Task: estimate the GGA-PBEsol result for S-site vanadium in SrSO3 (No. 11) (site fraction 1/6).
Answer: unit cell dimension a 4.299 Å, lattice constant b 5.357 Å, unit-cell parameter c 6.378 Å, average bond length at the dopant site (3 nearest neighbors) 1.705 Å and change in average atomic volume 1.680 %

Task: estimate the GGA-PBEsol result for the point defect Ga_Cd (site 1 of 2) in MgCd2ZnO4 (No. 156) (site fraction 1/8).
Answer: calculated energy gap between occupied and unoccupied states 0.000 eV

Task: estimate the GGA-PBE result for the point defect In_Si (site 3 of 4) in Si7C6Ge (No. 44) (doped with 14.3% indium).
Answer: density of states within about 0.4 eV of the Fermi energy 0.078 states/eV per atom

Task: estimate the SCAN result for the RbGeCl3 (100) surface (No. 11) (t_film = 21.9 Å).
Answer: CBM depth below vacuum 2.01 eV

Q: What does PW91 give for a nanosheet of MoSeS (No. 164) (1L nanosheet) (remark: doubtful)?
A: The CBM depth below vacuum is 3.55 eV.

Q: What does revPBE give for a nanosheet of B2CTe (remark: doubtful)?
A: The density of states within about 0.4 eV of the Fermi energy is 0.224 states/eV per atom.

Q: What does PBE+D4 give for In3GaP2As2 (No. 42)?
A: The alloy formation enthalpy from the P-4m2 parent compounds In2PAs and Ga2PAs is 10.52 meV atom⁻¹.

Q: What does DFT-LDA give for a nanosheet of GeSn2S3Se3 (No. 8) (2-layer-thick film)?
A: The calculated band gap is 0.33 eV.

Q: What does r2SCAN+D3(BJ) give for a sheet of alpha-PtO2 (P-3m1) (1 layer)?
A: The average nearest-neighbour interatomic distance is 2.035 Å, the thickness t measured between outermost atomic centres is 1.895 Å and the unit cell dimension a is 3.119 Å.

Q: What does GGA-PBE give for Rb4Al3GaO8 (No. 115) (remark: doubtful: it includes the strain energy of another functional's geometry)?
A: The alloy formation enthalpy from the Fd-3m parent compounds RbAlO2 and RbGaO2 is 0.011 meV atom⁻¹.

Q: What does PBE+D3(BJ) give for a sheet of CaHBr (P4/nmm) (2 layers)?
A: The ionization energy is 6.87 eV.

Q: What does DFT-LDA give for the FeNiB2 (100) surface (No. 31) (t_film = 6.1 Å) (remark: doubtful)?
A: The workfunction is 5.24 eV.

Q: What does MACE-MPA-0 (machine-learned potential) give for Hf2GeSiO8 (Imm2)?
A: The formation energy per atom is -2.88 eV per atom.

Q: What does GGA-PBEsol give for Sb4Se3Te3 (No. 12)?
A: The shortest interatomic distance d_min is 2.791 Å.

Task: estimate the GGA-PBEsol result for TaNbC2 (Pmma).
Answer: unit cell dimension a 5.312 Å, lattice constant b 3.085 Å and unit-cell parameter c 5.347 Å

Q: What does GGA-PBE give for TaNb3Mo2 (No. 164) (remark: doubtful: it includes the strain energy of another functional's geometry)?
A: The formation energy per atom is -0.05 eV per atom.